Calculated properties

With r²SCAN+rVV10, we obtain for a free-standing (101) film of 6 cation layers cut from tetragonal (P42/nmc) HfO2 (indexed on a 3.6 × 3.6 × 5.2 Å cell, bare, doped with 1 Ca for Hf and 1 O vacancy per 45 Å² cell, dopants in the outermost cation layer) (remark: not checked against measurements; includes the doped film's leaving its phase) a solution energy (taking up rock-salt CaO and giving off monoclinic HfO2) of -2.439 eV per Ca and a change in the vacuum level difference across the slab relative to the undoped slab (surface closer to the dopants minus surface farther away) of 1.62 eV.